Simulation summary

| compound | space group | method | result |
|---|---|---|---|
| Al2Cu2La3 | Immm | DFT-r2SCAN | interband ε2 (3 eV) 9.2; interband ε2 (5 eV) 6.4 |
| ZrNb2V9 | R-3m | DFT-r2SCAN | interband ε2 (3 eV) 22; interband ε2 (5 eV) 10 |
| AlPd3Y2Ge4 | P-4m2 | DFT-r2SCAN | interband ε2 (0.5 eV) 45; interband ε2 (0.75 eV) 40; interband ε2 (1 eV) 30; interband ε2 (1.25 eV) 21; interband ε2 (1.5 eV) 19; interband ε2 (2 eV) 19 |
| TlCdNd | P6_3/mmc | DFT-r2SCAN | interband ε2 (0.5 eV) 65; interband ε2 (0.75 eV) 28; interband ε2 (1 eV) 27; interband ε2 (1.25 eV) 26; interband ε2 (1.5 eV) 24; interband ε2 (2 eV) 19 |
| InRu4Zr5 | P4/mmm | DFT-r2SCAN | interband ε2 (3 eV) 21; interband ε2 (5 eV) 14 |
| GaPt4La2Sb3 | P-4m2 | DFT-r2SCAN | interband ε2 (0.5 eV) 45; interband ε2 (0.75 eV) 26; interband ε2 (1 eV) 19; interband ε2 (1.25 eV) 14; interband ε2 (1.5 eV) 13; interband ε2 (2 eV) 16 |
| Al5FeLa | P4/mmm | DFT-r2SCAN | interband ε2 (0.5 eV) 58; interband ε2 (0.75 eV) 46; interband ε2 (1 eV) 36; interband ε2 (1.25 eV) 36; interband ε2 (1.5 eV) 30; interband ε2 (2 eV) 27 |
| CuFeSb2 | P-3m1 | DFT-r2SCAN | interband ε2 (3 eV) 13; interband ε2 (5 eV) 7.4 |